r2SCAN+rVV10 run on amorphous SiO2 with 4.1 OH per nm², Cl atom (in ClOP; bonded to P) of the adsorbed product of the step O-H* + O-POCl2* → (O)2POCl* + HCl (earlier: POCl3 binds at O-H and loses Cl as HCl), coverage 0.69 per nm² (remark: one small patch, and a learned potential made the glass; the surface is metastable, as it has a lower form; the product may have lower forms) finished: bond length Cl-P = 2.00 Å, height above the adsorbate-free surface's top heavy atom = 1.9 Å